We ran r2SCAN ΔSCF on r2SCAN+rVV10 geometries on a C atom (bonded to 3 H and N; one of 6 alike) of intact adsorbed ZrCp(NMe2)3 on OH-terminated amorphous Al2O3 (7.2 OH nm⁻²) (coverage 0.45 × 10¹⁴ cm⁻²) (remark: not checked against measurements; one small patch, and a learned potential made the glass; the surface is metastable, as it has a lower form; at best metastable, as a reacted form is lower; a bond of the surface opens) and found that its C 1s core-level shift relative to C bonded to 3 H and N in gas-phase ZrCp(NMe2)3 is 0.02 eV, its initial-state part of the C 1s shift (relative to C bonded to 3 H and N in gaseous ZrCp(NMe2)3) is 0.65 eV and its final-state contribution to the C 1s core-level binding-energy shift relative to C bonded to 3 H and N in gas-phase ZrCp(NMe2)3 is -0.63 eV. We ran HSE06 ΔSCF on r2SCAN+rVV10 geometries on a C atom (in C3H7O2V; bonded to H, O and 2 C) of the adsorbed product of the step O-VO(OiPr)2* + H → O-VO(OiPr)* + iPrOH (earlier: VO(OiPr)3 binds at O-H and loses OiPr as iPrOH) on α-cristobalite SiO2(101) with 4.9 Q³ silanols/nm² (coverage 0.61 × 10¹⁴ cm⁻²) (remark: not checked against measurements; the product may have lower forms) and found that its core-level C 1s binding-energy shift (relative to C bonded to H, O and 2 C in gaseous VO(OiPr)3) is -0.45 eV. When a C atom (bonded to 3 H and Al, and to Hf of the surface) of intact adsorbed AlMe2(OiPr) on OH-terminated m-HfO2(-111) (terminal OH: 2.3 nm⁻², bridging OH: 2.3 nm⁻²) (coverage 0.76 × 10¹⁴ cm⁻²) is calculated with r2SCAN ΔSCF on r2SCAN+rVV10 geometries (remark: not checked against measurements), the core-level C 1s binding-energy shift (relative to C bonded to 3 H and Al in gaseous AlMe2(OiPr), 1.95 Å from its heavy neighbour) is -1.50 eV, the initial-state part of the C 1s shift (relative to C bonded to 3 H and Al in gaseous AlMe2(OiPr), 1.95 Å from its heavy neighbour) is -0.01 eV and the final-state (screening) part of the C 1s shift (relative to C bonded to 3 H and Al in gaseous AlMe2(OiPr), 1.95 Å from its heavy neighbour) is -1.49 eV. We ran PBEsol ΔSCF on r2SCAN+rVV10 geometries on a C atom (bonded to 2 H, C and Ru) of intact adsorbed RuCpEt(CO)2 on clean Cu(111) (coverage 1.14 × 10¹⁴ cm⁻²) (remark: not checked against measurements) and found that its core-level C 1s binding-energy shift (relative to C bonded to 2 H, C and Ru in gaseous RuCpEt(CO)2, after adding the adsorbate-free surface's work function) is -0.48 eV. When a C atom (bonded to 3 H and Al; one of 2 alike) of intact adsorbed AlMe2Cl on bare Si0.5Ge0.5(100) slab with surface dimers buckled in a p(2 × 2) pattern (coverage 0.82 × 10¹⁴ cm⁻²) is calculated with r2SCAN ΔSCF on r2SCAN+rVV10 geometries (remark: not checked against measurements; one random arrangement of the alloy; at best metastable, as a reacted form is lower), the ΔEB(C 1s) relative to gaseous Me2AlCl (reference C bound to 3 H and Al) is -1.60 eV, the ΔEIS(C 1s) vs. C bonded to 3 H and Al in gaseous AlMe2Cl is -0.09 eV and the final-state (screening) contribution to the C 1s core-level shift relative to C bonded to 3 H and Al in gaseous AlMe2Cl is -1.51 eV. We ran PBEsol ΔSCF on r2SCAN+rVV10 geometries on a C atom (bonded to H, O and 2 C) of intact adsorbed AlMe2(OiPr) on NH2/H-terminated Si(100)-(2×1) (one of each per dimer, all NH2 on the same side of the dimer row) (coverage 0.85 × 10¹⁴ cm⁻²) (remark: not checked against measurements) and found that its C 1s CLS (zero at C attached to H, O and 2 C in gas-phase Me2AlOiPr) is -1.85 eV. When Al on C's site next to S on C's site in C (Fd-3m) (charge -1, atom: C with 3 C at 1.51 Å and 1 Al at 1.74 Å, 1.7 Å from the defect) is calculated with PBEsol ΔSCF on r2SCAN geometries (remark: such values missed their lab check; one k-point can split like atoms by about 0.3 eV), the C 1s core-level shift relative to the perfect crystal is -2.87 eV. When the Be_{C} defect in 4H-CSi (No. 186) (4H polytype, charge +4, on the C site with 4 Si at 1.89 Å, atom: C with 1 Be at 1.83 Å and 4 Si at 1.86 to 2.00 Å, 1.8 Å from the defect) is calculated with r2SCAN ΔSCF (remark: such values missed their lab check), the C 1s BE shift referenced to the same crystallographic site in the pristine host is 2.43 eV, the ΔEB(C 1s) relative to the perfect-crystal C site average is 2.40 eV, the initial-state contribution to the C 1s core-level shift relative to the same site in the perfect crystal is 2.60 eV and the final-state contribution to the C 1s core-level shift relative to the same site in the perfect crystal is -0.17 eV. We ran PBEsol ΔSCF on r2SCAN+rVV10 geometries on a C atom (in C8H21N2Si; bonded to 2 H, N and C; one of 4 alike) of reacted SiH2(NEt2)2 (split into C8H21N2Si (on O) and H (on Mo)) on Mo(110)-(2×1) with 0.5 ML of O in threefold hollow sites (coverage 0.55 × 10¹⁴ cm⁻²) (remark: not checked against measurements; other products may be lower) and found that its core-level C 1s binding-energy shift (relative to C bonded to 2 H, N and C in gaseous SiH2(NEt2)2, after adding the adsorbate-free surface's work function) is -0.46 eV. When a C atom (bonded to 4 Si at 1.85 to 2.14 Å; 3.0 Å from the defect's centre; 3.8 Å into the 4H-SiC from the interface) at a C vacancy (charge -2; 5.6 Å into the 4H-SiC from the interface) in a stack of SiO2 on 4H-SiC(1-100) is calculated with HSE06 ΔSCF (remark: atoms' shifts narrowly missed their lab check; one small model of the interface), the C 1s XPS peak shift toward higher binding energy relative to the mean line inside defect-free 4H-SiC is -1.38 eV. When a C atom (bonded to H and 2 C, and to Ru of the surface; one of 3 alike) of intact adsorbed ZrCp(NMe2)3 on clean Ru(0001) (coverage 0.99 × 10¹⁴ cm⁻²) is calculated with PBEsol ΔSCF on r2SCAN+rVV10 geometries (remark: not checked against measurements; partly dissociated, with a bond stretched by over 18%), the core-level C 1s binding-energy shift (relative to C bonded to H, 2 C and Zr in gaseous ZrCp(NMe2)3, after adding the adsorbate-free surface's work function) is -0.42 eV. When a C atom (in C2H3O2; bonded to 3 H and C) of reacted acetic acid (split into C2H3O2 (on Zr) and H (on O)) on hydroxylated monoclinic ZrO2(001) surface (7.5 bridging OH/nm²) (coverage 0.93 × 10¹⁴ cm⁻²) is calculated with PBEsol ΔSCF on r2SCAN+rVV10 geometries (remark: not checked against measurements; other products may be lower), the BE(C 1s) − BE(C 1s, C bonded to 3 H and C in AcOH gas) is -1.52 eV.